optB88-vdW run on HfSeH₂ (space group No. 166) finished: cell volume per atom = 12.9 Å3/atom
HSE06 hybrid DFT run on BeZn4S3Te2 (space group R3m), -1% biaxial strain in the (10-10) plane finished: cell volume per atom = 22.0 Å3/atom